| Compound | Case | Functional | Remark | Result |
|---|---|---|---|---|
| grain-boundary diffusion of Mo along the Σ11 (113)[1-10] symmetric tilt boundary of fcc Ir | - | PBEsol | the same calculation in r2SCAN missed its lab check | activation energy including any defect formation (along [1-10]) 3.05 eV; activation energy including any defect formation (along [33-2]) 4.45 eV; activation energy in the easiest direction minus the bulk's -1.92 eV; activation energy in the easiest direction minus the bulk's, plus the segregation energy -1.96 eV |
| tantalum diffusion along the Σ5 (310)[001] symmetric tilt grain boundary in fcc rhodium | - | r2SCAN | this method missed its lab check | activation energy including any defect formation (along [001]) 1.71 eV; activation energy including any defect formation (along [1-30]) 1.84 eV; activation energy in the easiest direction minus the bulk's -2.00 eV; activation energy in the easiest direction minus the bulk's, plus the segregation energy -2.23 eV |
| boron diffusion along the Σ5 (210)[001] symmetric tilt grain boundary in fcc copper | - | PBEsol | the same calculation in r2SCAN missed its lab check | activation energy including any defect formation (along [001]) 1.07 eV |
| Al diffusion along the coincidence interface of Cu(111) with N-terminated wurtzite AlN(000-1) | matched at 13:9 surface cells, rotated by 13.9°, AlN strained by -2.2% and -2.2% | PBEsol | the same calculation in r2SCAN missed its lab check; an idealized interface; the cell's two interfaces act on each other across the thin layer | activation energy including any defect formation (along [-101]) 0.97 eV; activation energy including any defect formation (along [1-21]) 0.97 eV |
| in-plane O diffusion at the Ir(111)/TiN(111) coincidence interface (N-terminated TiN) | periodic interface cell with 16:13 surface cells, 13.9° between the lattices, TiN strain 0.8% × 0.8% | PBEsol | the same calculation in r2SCAN missed its lab check; an idealized interface; metastable, as the host can rebuild around the defect; some host atoms leave their sites in the lowest form | activation energy including any defect formation (along [-101]) 1.93 eV; activation energy including any defect formation (along [1-21]) 1.93 eV; activation energy in the easiest direction minus the bulk's -0.72 eV; activation energy in the easiest direction minus the bulk's, plus the segregation energy -3.48 eV |
| grain-boundary diffusion of S along the Σ11 (113)[1-10] symmetric tilt boundary of fcc Ag | - | RPBE | the same calculation in r2SCAN missed its lab check | activation energy including any defect formation (along [1-10]) 0.80 eV; activation energy including any defect formation (along [33-2]) 0.95 eV; activation energy in the easiest direction minus the bulk's -0.10 eV; activation energy in the easiest direction minus the bulk's, plus the segregation energy -0.18 eV |
| interphase-boundary diffusion of Zn along coincidence-matched Rh(111)/Al-terminated α-Al2O3(0001) | periodic interface cell with 3:1 surface cells, 30° between the lattices, Al2O3 strain -2.2% × -2.2% | RPBE | the same calculation in r2SCAN missed its lab check; an idealized interface; the cell's two interfaces act on each other across the thin layer | activation energy including any defect formation (along [-101]) 1.82 eV; activation energy including any defect formation (along [1-21]) 1.82 eV; activation energy in the easiest direction minus the bulk's -1.42 eV; activation energy in the easiest direction minus the bulk's, plus the segregation energy -1.67 eV |
| in-plane Sn diffusion at the Rh(111)/TiN(111) coincidence interface (Ti-terminated TiN) | periodic interface cell with 16:13 surface cells, 13.9° between the lattices, TiN strain -0.4% × -0.4% | RPBE | the same calculation in r2SCAN missed its lab check; an idealized interface; metastable, as the host can rebuild around the defect | activation energy including any defect formation (along [-101]) 2.90 eV; activation energy including any defect formation (along [1-21]) 2.90 eV; activation energy in the easiest direction minus the bulk's -0.26 eV; activation energy in the easiest direction minus the bulk's, plus the segregation energy -0.49 eV |
| grain-boundary diffusion of Sb along the (11-21)[1-100] symmetric tilt boundary of hcp Ru | - | RPBE | the same calculation in r2SCAN missed its lab check | activation energy including any defect formation (along [1-100]) 2.92 eV; activation energy including any defect formation (along [11-2-6]) 2.92 eV; activation energy in the easiest direction minus the bulk's -1.48 eV; activation energy in the easiest direction minus the bulk's, plus the segregation energy -2.02 eV |
| In diffusion along the coincidence interface between Cu (111) and the N-terminated (0001) face of WC-type TaN | periodic interface cell with 4:3 surface cells, 30° between the lattices, TaN strain -0.6% × -0.6% | RPBE | the same calculation in r2SCAN missed its lab check; an idealized interface | activation energy including any defect formation (along [-101]) 0.60 eV; activation energy including any defect formation (along [1-21]) 0.60 eV; activation energy in the easiest direction minus the bulk's -0.87 eV; activation energy in the easiest direction minus the bulk's, plus the segregation energy -0.97 eV |
| transgranular (lattice) diffusion of N in fcc Au | - | r2SCAN | this method missed its lab check | activation energy including any defect formation 0.72 eV |
| Ti diffusion along the Σ11 (332)[1-10] symmetric tilt grain boundary in bcc Mo | - | PBEsol | the same calculation in r2SCAN missed its lab check | activation energy including any defect formation (along [1-10]) 3.20 eV; activation energy including any defect formation (along [11-3]) 2.87 eV; activation energy in the easiest direction minus the bulk's -1.51 eV; activation energy in the easiest direction minus the bulk's, plus the segregation energy -1.41 eV |
| interfacial diffusion of Nb at the Cu(111)/β-Si3N4(0001) coincidence interface | periodic interface cell with 9:1 surface cells, 0° between the lattices, Si3N4 strain -0.3% × -0.3% | RPBE | the same calculation in r2SCAN missed its lab check; an idealized interface | activation energy including any defect formation (along [-101]) 0.91 eV; activation energy including any defect formation (along [1-21]) 0.91 eV |
| Hf diffusion along the coincidence interface of Cu(111) with bcc Ta(110) | near-coincidence match 14:10, rotated through 10.2°, Ta layer strained in plane by 3.1% and -2.7% | PBEsol | the same calculation in r2SCAN missed its lab check; an idealized interface | activation energy including any defect formation (along [-101]) 1.79 eV; activation energy including any defect formation (along [1-21]) 1.79 eV; activation energy in the easiest direction minus the bulk's 0.04 eV; activation energy in the easiest direction minus the bulk's, plus the segregation energy -0.33 eV |
| Sn diffusion along the Rh(111)/Si-terminated 3C-SiC(111) coincidence interface | periodic interface cell with 4:3 surface cells, 30° between the lattices, SiC strain 0.7% × 0.7% | PBEsol | the same calculation in r2SCAN missed its lab check; an idealized interface | activation energy including any defect formation (along [-101]) 3.28 eV; activation energy including any defect formation (along [1-21]) 3.28 eV; activation energy in the easiest direction minus the bulk's -0.48 eV; activation energy in the easiest direction minus the bulk's, plus the segregation energy -0.59 eV |
| Cl diffusion along the coincidence interface of Ir(111) with Si-terminated 3C-SiC(111) | matched at 4:3 surface cells, rotated by 30°, SiC strained by 1.9% and 1.9% | PBEsol | the same calculation in r2SCAN missed its lab check; an idealized interface | activation energy including any defect formation (along [-101]) 3.89 eV; activation energy including any defect formation (along [1-21]) 3.89 eV; activation energy in the easiest direction minus the bulk's 0.42 eV; activation energy in the easiest direction minus the bulk's, plus the segregation energy -1.57 eV |
| S diffusion along the coincidence interface of Ir(111) with bcc Ta(110) | near-coincidence match 6:5, rotated through 19.5°, Ta layer strained in plane by 0.8% and -1.3% | PBEsol | the same calculation in r2SCAN missed its lab check; an idealized interface; metastable, as the host can rebuild around the defect; the defect probably lies lower away from the interface | activation energy including any defect formation (along [-101]) 0.57 eV; activation energy including any defect formation (along [1-21]) 0.57 eV |
| Si diffusion along the coincidence interface of Cu(111) with Ru(0001) | near-coincidence match 13:12, rotated through 16.1°, Ru layer strained in plane by -2.7% and -2.7% | RPBE | the same calculation in r2SCAN missed its lab check; an idealized interface | activation energy including any defect formation (along [-101]) 1.30 eV; activation energy including any defect formation (along [1-21]) 1.30 eV; activation energy in the easiest direction minus the bulk's -0.26 eV; activation energy in the easiest direction minus the bulk's, plus the segregation energy -0.76 eV |
| titanium diffusion along the Σ5 (310)[001] symmetric tilt grain boundary in fcc aluminum | - | RPBE | the same calculation in r2SCAN missed its lab check | activation energy including any defect formation (along [001]) 1.30 eV; activation energy including any defect formation (along [1-30]) 1.65 eV |
| O diffusion along the coincidence interface between Mo (110) and the N-terminated (0001) face of WC-type TaN | periodic interface cell with 15:14 surface cells, 0.4° between the lattices, TaN strain 1.4% × -0.7% | r2SCAN | this method missed its lab check; an idealized interface; metastable, as the host can rebuild around the defect | activation energy including any defect formation (along [-111]) 2.24 eV; activation energy including any defect formation (along [1-12]) 1.92 eV |
| Zn diffusion along the Cu(111)/Si-terminated 3C-SiC(111) coincidence interface | periodic interface cell with 13:9 surface cells, 13.9° between the lattices, SiC strain -1.4% × -1.4% | PBEsol | the same calculation in r2SCAN missed its lab check; an idealized interface | activation energy including any defect formation (along [-101]) 1.81 eV; activation energy including any defect formation (along [1-21]) 1.81 eV; activation energy in the easiest direction minus the bulk's -0.20 eV; activation energy in the easiest direction minus the bulk's, plus the segregation energy -0.20 eV |
| hydrogen diffusion along the CSL heterointerface of Ir(111) and O-terminated low-quartz SiO2(0001) | periodic interface cell with 13:4 surface cells, 13.9° between the lattices, SiO2 strain -0.4% × -0.4% | PBEsol | the same calculation in r2SCAN missed its lab check; an idealized interface | activation energy including any defect formation (along [-101]) 0.81 eV; activation energy including any defect formation (along [1-21]) 0.81 eV; activation energy in the easiest direction minus the bulk's 0.38 eV; activation energy in the easiest direction minus the bulk's, plus the segregation energy -1.76 eV |
| Cu diffusion along the coherent interface of Al(111) with Ti-terminated TiN(111) | periodic interface cell with 1:1 surface cells, 0° between the lattices, TiN strain -5.6% × -5.6% | r2SCAN | this method missed its lab check; an idealized interface | activation energy including any defect formation (along [-101]) 1.31 eV; activation energy including any defect formation (along [1-21]) 1.31 eV; activation energy in the easiest direction minus the bulk's -0.08 eV; activation energy in the easiest direction minus the bulk's, plus the segregation energy -0.04 eV |
| Ta self-diffusion along the Σ5 (210)[001] symmetric tilt grain boundary in bcc Ta | - | PBEsol | the same calculation in r2SCAN missed its lab check | activation energy including any defect formation (along [001]) 2.42 eV; activation energy including any defect formation (along [1-20]) 1.75 eV; activation energy in the easiest direction minus the bulk's -2.09 eV |